| formula | case | functional | remark | result |
|---|---|---|---|---|
| O as an interstitial at the interface of NiGe(010) on Ge(001) | 1.55×10¹⁴ per cm² | DFT-r2SCAN | another sort of site lies lower; the Fermi level reaches a band edge; an idealized interface; this method failed its lab check | electron Schottky barrier height 0.31 eV; ΦBp 0.05 eV |
| Ir(111) on top of MgAl2O4(001) (spinel type) | - | r2SCAN+rVV10 | this method failed a lab check: a work of adhesion's change between two substrates | interfacial cleavage energy 0.80 J m⁻²; work of adhesion (limited to the metal's work of cohesion) 0.80 J m⁻²; wetting angle θ 136 degrees |
| YPt3/SiGe(110) metal-semiconductor junction | - | r2SCAN with HSE06 band edges | this method failed its lab check | n-type SBH 0.81 eV; p-type SBH 0.23 eV |
| Li(110) on top of TiAl-terminated Ti3AlN(111) (antiperovskite type) | - | r2SCAN+rVV10 | - | interfacial cleavage energy 2.02 J m⁻²; work of adhesion (limited to the metal's work of cohesion) 1.10 J m⁻²; wetting angle θ 0 degrees; interfacial spacing d 2.33 Å |